DFT results

Calculations on MoF6 adsorbed on a full inhibitor layer of acetylacetone (enol) (bound by Hacac → C5H7O2* + H*; 0.7 per nm²) on amorphous SiO2 with 4.1 OH per nm² (1.45 nm² cell, gas at 10 Pa) with transition-state theory on HSE06-D3(BJ)//r²SCAN+rVV10 (remark: not checked against measurements; one patch of a glass that a learned potential made; the slab has a lower form; with estimated vibrations) yield a log10 of the equilibrium fractional coverage by the intact molecule, ignoring reactions (400 °C) of -6.6.
With transition-state theory on r²SCAN+rVV10, we obtain for HfCl4 adsorbed on a full inhibitor layer of benzotriazole (bound by benzotriazole → C6H5N3*; 1.9 per nm²), less one molecule per cell, on pristine Ru(0001) (1.57 nm² cell, gas at 10 Pa) (remark: not checked against measurements; with estimated vibrations) a log10 of the equilibrium fractional coverage by the intact molecule, ignoring reactions (250 °C) of 0.0.
Calculations on octylphosphonic acid adsorbed on pristine Cu(111) (1.48 nm² cell, gas at 10 Pa) with transition-state theory on r²SCAN+rVV10 (remark: crowded by its periodic images) yield a log10 of the equilibrium fractional coverage by the intact molecule, ignoring reactions (250 °C) of 0.0.
With transition-state theory on rev-vdW-DF2//r²SCAN+rVV10, we obtain for HfCl4 adsorbed on a full inhibitor layer of butanethiol (bound by BuSH + OH* → C4H9S* + H2O; 3.3 per nm²), less one molecule per cell, on amorphous HfO2 surface bearing 6.7 OH groups per nm² (1.19 nm² cell, gas at 10 Pa) (remark: not checked against measurements; one patch of a glass that a learned potential made; with estimated vibrations) a log10 of the equilibrium fractional coverage by the intact molecule, ignoring reactions (250 °C) of 0.0.
Calculations on MoCl5 adsorbed on a full inhibitor layer of ethanol (bound by EtOH + OH* → C2H5O* + H2O; 4.7 per nm²) on amorphous Ta2O5 surface bearing 4.7 OH groups per nm² (1.27 nm² cell, gas at 10 Pa) with transition-state theory on HSE06-D3(BJ)//r²SCAN+rVV10 (remark: not checked against measurements; it binds more strongly between the inhibitors; one patch of a glass that a learned potential made; rates may be too high at low temperature; the slab has a lower form; with estimated vibrations) yield a log10 of the equilibrium fractional coverage by the intact molecule, ignoring reactions (400 °C) of -8.6.
Calculations on MoO2Cl2 adsorbed on a full inhibitor layer of methanesulfonic acid (bound by MeSO3H → CH3SO3* + ½ H2; 5.9 per nm²), less one molecule per cell, on pristine Mo(110) (1.54 nm² cell, gas at 10 Pa) with transition-state theory on optB88-vdW//r²SCAN+rVV10 (remark: not checked against measurements; the reference layer relaxed to a lower form; with estimated vibrations) yield a log10 of the equilibrium fractional coverage by the intact molecule, ignoring reactions (400 °C) of -5.0.
With transition-state theory on r²SCAN+rVV10, we obtain for MoCl5 adsorbed on a full inhibitor layer of 1,2,4-triazole (bound by triazole + NH2* → C2H2N3* + NH3; 3.4 per nm²) on non-crystalline Si3N4 with 4.3 surface NH2 and 4.3 surface NH per square nanometer (1.16 nm² cell, gas at 10 Pa) (remark: not checked against measurements; one patch of a glass that a learned potential made; the slab has a lower form; with estimated vibrations) a log10 of the equilibrium fractional coverage by the intact molecule, ignoring reactions (400 °C) of -3.9.
With transition-state theory on r²SCAN+rVV10, we obtain for H2 adsorbed on TiN(111), with a full layer of O in the places of the next N, and H on one O in three, carrying the product of O-H* + RuO4 → O* and (RuO4·H)* (0.93 nm² cell, gas at 10 Pa) (remark: not checked against measurements; a structure isn't fully relaxed; includes a rearrangement of the surface; the adsorbed molecule has a nearly broken bond; the reference surface relaxed to a lower form) a log10 of the equilibrium fractional coverage by the intact molecule, ignoring reactions (250 °C) of -1.0.
Calculations on tetrakis(dimethylamido)hafnium adsorbed on a full inhibitor layer of aniline (bound by aniline + OH* → C6H6N* + H2O; 4.5 per nm²), less one molecule per cell, on amorphous Al2O3 surface bearing 7.2 OH groups per nm² (1.11 nm² cell, gas at 10 Pa) with transition-state theory on HSE06-D3(BJ)//r²SCAN+rVV10 (remark: not checked against measurements; one patch of a glass that a learned potential made; the slab has a lower form; with estimated vibrations) yield a log10 of the equilibrium fractional coverage by the intact molecule, ignoring reactions (250 °C) of -8.0.
Calculations on HfCl4 adsorbed on a full inhibitor layer of thiophene (bound by thiophene → C4H4S*; 2.7 per nm²) on pristine W(110) (1.48 nm² cell, gas at 10 Pa) with transition-state theory on optB88-vdW//r²SCAN+rVV10 (remark: not checked against measurements; with estimated vibrations) yield a log10 of the equilibrium fractional coverage by the intact molecule, ignoring reactions (250 °C) of -6.6.